r2SCAN gives a NbAu(001) slab (space group Cmme, No. 67) (Au termination above Nb) a mean tensile surface stress (τ_11 + τ_22)/2 of 0.7 N/m.
r2SCAN predicts that a Hf4ZrC4(001) slab (space group I4/m, No. 87) (Hf4ZrC4 termination above Hf4ZrC4) has an electron work function of 3.52 eV.
HSE06 predicts that Ge on Si's site next to Hf on Si's site in beta-Si3N4 (space group P63/m) has a (2-/0) transition level above the valence band of 4.38 eV and a (2-/0) transition level below the conduction band of 1.39 eV.
PBE0 predicts that Ge on Al's site next to N on O's site in α-Al2O3 (space group R-3c) has a (+/2+) double donor level above the valence band of 1.19 eV, a (0/+) donor level above the valence band of 2.35 eV and a (2-/0) transition level above the valence band of 6.80 eV.
r²SCAN+rVV10 with HSE06 band edges predicts that an Al(Mg) center in MgCdZn2Te4 (space group I-42m, No. 121) (in the growth that favours it most) has an energy of defect formation with the Fermi level at the gap centre of 0.01 eV.
r2SCAN predicts that a rock-salt zinc oxide(311) slab (space group Fm-3m, No. 225) (a half-occupied layer of O termination above Zn, from the bulk band edges) has a conduction band minimum below the vacuum level of 4.39 eV. Experiment gives ZnO (wurtzite, P63mc) an electron affinity of 4.35 eV.
r2SCAN gives a MgGa5O8(310) slab (space group F-43m, No. 216) (Ga2O4 termination above 2 O) an electron work function of 3.64 eV.
r2SCAN predicts that the (001) surface of orthorhombic LaInO3 (space group Pnma) (ending in O over 2 O and La) has a surface energy σ of 1.24 J/m^2.
r²SCAN+rVV10 with HSE06 band edges gives a V(Ga) center in CdGa4Sb4Se (space group R3m, No. 160) (site 3a at 0 0 0.4) (remark: further charges may be stable) an unpaired-spin count for q = -2 of 1 and an unpaired-spin count for q = -3 of 0.00.
r²SCAN+rVV10 with HSE06 band edges predicts that Se vacancy in Sn2P2Se6 (space group P21/c) (site 4e at 0.1 0.19 0.94) has a FWHM at 300 K of the luminescence from hole capture by a centre of charge -2 of 0.35 eV.
r2SCAN predicts that a Fe14CoGe(001) slab (space group Cmmm, No. 65) (Fe2CoGe termination above 4 Fe) has an electron work function of 4.58 eV.
r2SCAN predicts that a chemically disordered alloy of Ti0.733Ta0.267C (space group Fm-3m, No. 225) has a ΔH_f of -0.96 eV/atom.
r²SCAN with HSE06 band edges gives Si on B's site in Ca3(BO3)2 (space group R-3c) (in the growth that favours it most) an E_form at the VBM (q = +1) of -1.24 eV, an E_form at the VBM (q = 0) of 2.19 eV and an E_form at the VBM (q = -1) of 5.95 eV.
r²SCAN+rVV10 gives a random alloy of CuIn0.5Al0.5Te2 (space group I-42d) a cell volume per atom of 28.4 A^3/atom.
r2SCAN gives a neutral V(Pt) center in Pt5InP (space group P4/mmm, No. 123) (site 1a at 0 0 0, Pt-rich) a defect formation energy of 0.67 eV.
r2SCAN gives the (11-21) surface of SmZnTl (space group P63/mmc) (ending in half a plane of ZnTl over Sm) an electron work function of 3.59 eV.